Computed values

| formula | space group | method | result |
|---|---|---|---|
| HfPSe | #129 | r2SCAN+rVV10 | mean net atomic charge of Hf from Bader analysis 1.87 e; mean net atomic charge of P from Bader analysis -0.79 e; mean net atomic charge of Se from Bader analysis -1.08 e |
| ε-InSe | P-6m2 | r2SCAN+rVV10 | mean net atomic charge of In from Bader analysis 0.76 e; mean net atomic charge of Se from Bader analysis -0.76 e |
| wittichenite (Cu3BiS3) | - | r²SCAN | mean net atomic charge of Bi from Bader analysis 1.24 e; mean net atomic charge of Cu from Bader analysis 0.47 e; mean net atomic charge of S from Bader analysis -0.88 e |
| Sr3Ag4Ga2 intermetallic | #12 | r²SCAN | mean net atomic charge of Sr from Bader analysis 1.37 e; mean net atomic charge of Ag from Bader analysis -0.83 e; mean net atomic charge of Ga from Bader analysis -0.39 e |
| TiMn3Ir2Al2 intermetallic | #115 | r²SCAN | mean net atomic charge of Ti from Bader analysis 1.41 e; mean net atomic charge of Mn from Bader analysis 0.32 e; mean net atomic charge of Ir from Bader analysis -2.90 e; mean net atomic charge of Al from Bader analysis 1.72 e |
| terbium rhodium silicide TbRh2Si2 | #139 | r²SCAN | mean net atomic charge of Tb from Bader analysis 1.66 e; mean net atomic charge of Rh from Bader analysis -1.05 e; mean net atomic charge of Si from Bader analysis 0.22 e |
| GeVSe3 | #11 | r2SCAN+rVV10 | mean net atomic charge of Ge from Bader analysis 0.85 e; mean net atomic charge of V from Bader analysis 1.37 e; mean net atomic charge of Se from Bader analysis -0.74 e |
| IrAg2Ga8 intermetallic | #12 | r²SCAN | mean net atomic charge of Ir from Bader analysis -1.34 e; mean net atomic charge of Ag from Bader analysis -0.25 e; mean net atomic charge of Ga from Bader analysis 0.23 e |
| francium sodium actinium iodide Fr2NaAcI6 | #225 | r2SCAN+rVV10 | mean net atomic charge of Fr from Bader analysis 0.87 e; mean net atomic charge of Na from Bader analysis 0.86 e; mean net atomic charge of Ac from Bader analysis 2.03 e; mean net atomic charge of I from Bader analysis -0.77 e |
| yttrium cobalt copper silicide YCoCuSi2 | #119 | r²SCAN | mean net atomic charge of Y from Bader analysis 1.70 e; mean net atomic charge of Co from Bader analysis -0.36 e; mean net atomic charge of Cu from Bader analysis -0.40 e; mean net atomic charge of Si from Bader analysis -0.47 e |
| silver rhodium fluoride Ag4RhF7 | #12 | r²SCAN | mean net atomic charge of Ag from Bader analysis 0.77 e; mean net atomic charge of Rh from Bader analysis 1.67 e; mean net atomic charge of F from Bader analysis -0.68 e |
| YBi3O4Cl4 | Pmm2 | r2SCAN+rVV10 | mean net atomic charge of Y from Bader analysis 2.24 e; mean net atomic charge of Bi from Bader analysis 1.94 e; mean net atomic charge of O from Bader analysis -1.28 e; mean net atomic charge of Cl from Bader analysis -0.73 e |
| CsPdHg3 | Pm-3m | r²SCAN | mean net atomic charge of Cs from Bader analysis 0.76 e; mean net atomic charge of Pd from Bader analysis -0.26 e; mean net atomic charge of Hg from Bader analysis -0.17 e |
| Y3Ag4Zn2 intermetallic | #38 | r²SCAN | mean net atomic charge of Y from Bader analysis 1.68 e; mean net atomic charge of Ag from Bader analysis -1.08 e; mean net atomic charge of Zn from Bader analysis -0.36 e |
| Ti3Ni3Te2O16 | #8 | r2SCAN+U | mean net atomic charge of Ni from Bader analysis 1.44 e; mean net atomic charge of Ti from Bader analysis 2.38 e; mean net atomic charge of Te from Bader analysis 3.43 e; mean net atomic charge of O from Bader analysis -1.14 e |
| magnesium ruthenium silicide MgRuSi | #107 | r²SCAN | mean net atomic charge of Mg from Bader analysis 1.60 e; mean net atomic charge of Ru from Bader analysis -1.56 e; mean net atomic charge of Si from Bader analysis -0.04 e |
| Ba8PdGa2 intermetallic | #12 | r²SCAN | mean net atomic charge of Ba from Bader analysis 0.78 e; mean net atomic charge of Pd from Bader analysis -2.09 e; mean net atomic charge of Ga from Bader analysis -2.08 e |
| C10H8Br4CdN2 | #14 | r2SCAN+rVV10 | mean net atomic charge of N from Bader analysis -1.33 e; mean net atomic charge of H from Bader analysis 0.10 e; mean net atomic charge of Cd from Bader analysis 1.15 e; mean net atomic charge of C from Bader analysis 0.20 e; mean net atomic charge of Br from Bader analysis -0.34 e |
| iron cobalt boride Fe2CoB2 | #127 | r²SCAN | mean net atomic charge of Fe from Bader analysis 0.57 e; mean net atomic charge of Co from Bader analysis 0.08 e; mean net atomic charge of B from Bader analysis -0.60 e |
| Li4UPu3Se8 | R-3m | r²SCAN | mean net atomic charge of Li from Bader analysis 0.91 e; mean net atomic charge of U from Bader analysis 1.87 e; mean net atomic charge of Pu from Bader analysis 1.70 e; mean net atomic charge of Se from Bader analysis -1.32 e |
| Na2Li2SeS | P4mm | r²SCAN | mean net atomic charge of Na from Bader analysis 0.84 e; mean net atomic charge of Li from Bader analysis 0.87 e; mean net atomic charge of Se from Bader analysis -1.70 e; mean net atomic charge of S from Bader analysis -1.73 e |
| holmium niobium germanide Ho2Nb3Ge4 | #62 | r²SCAN | mean net atomic charge of Ho from Bader analysis 1.47 e; mean net atomic charge of Nb from Bader analysis 0.77 e; mean net atomic charge of Ge from Bader analysis -1.32 e |
| hafnium carbide Hf4C3 | #166 | r²SCAN | mean net atomic charge of Hf from Bader analysis 1.61 e; mean net atomic charge of C from Bader analysis -2.15 e |
| Sr3Y(BO3)3 | R-3 | r²SCAN | mean net atomic charge of Sr from Bader analysis 1.66 e; mean net atomic charge of Y from Bader analysis 2.28 e; mean net atomic charge of B from Bader analysis 2.39 e; mean net atomic charge of O from Bader analysis -1.60 e |